Computed values

According to HSE06//r2SCAN+rVV10, rearranged bare β-Ga₂O₃(010) after HF adsorption to a coverage of 15.3 nm⁻² (cell area 1.37 nm²) (remark: a rebuilt layer, which a real surface needn't reach) has a vacuum potential energy step change from the unmodified surface, relative to the deep-slab potential of -0.36 eV. At the r2SCAN-D4//ωB97X-D3(BJ) level, the gas-phase ion-pair formation e⁻ + SnCl3(NHtBu) → SnCl3⁻ + NHtBu⁺ (rearranged) + e⁻ (remark: not checked against measurements) shows a reaction threshold energy from thermochemistry at 0 K of 3.65 eV.